According to LAK on r2SCAN geometries, a Ga atom (bonded to 5 O; 3.81 Å from the defect) at an O vacancy (charge 0; the missing O was bonded to 3 Ga; nearest metals Ga at 1.6 Å, Ga at 1.7 Å, Ga at 1.8 Å, Ga at 3.2 Å and Ga at 3.4 Å) in Ga2O3 (amorphous) (remark: such values missed their lab check; a learned potential made the glass) has a nuclear quadrupole coupling constant C_Q of ⁷¹Ga of -17.1 MHz. According to r2SCAN with a full core hole, an O atom (neighbours Ga at 1.82 Å (which has 5 O), Zn at 1.92 Å (4 O), Zn at 2.03 Å (5 O)) in amorphous In-Ga-Zn oxide (In:Ga:Zn = 1:4:1) (defect-free, quenched sample 5, 1 eV broadening, energy scale calibrated to ZnO's measured peak) (remark: not checked against measurements; a learned potential made the glass) has a peak absorption cross section at the oxygen K edge (1st peak out of 2) of 1.17 Mb and a cross section at the 2nd of 2 maxima in the O K-edge NEXAFS of 0.76 Mb.